formula	system	theory	remark	NQCC C_Q for ¹⁷O [MHz]
amorphous InGaZnO4 (cooled at 3 K/ps)	O atom (bonded to 1 In, 1 Ga and 2 Zn at 1.86 to 2.22 Å), defect-free, quenched sample 5	r²SCAN with semicore states	such values missed their lab check; a learned potential made the glass	1.93